rev-vdW-DF2 gives a GaSe-type In2SeTe bilayer in AbbA CbbC stacking with the layers facing each other through their Te planes, each layer Te-In-In-Se from the interface outward (sites lettered from the bottom, anions in capitals) (remark: not checked against measurements) an interlayer shear mode of rigid layers of 12.8 cm-1 and an interlayer breathing mode of rigid layers of 20.4 cm-1.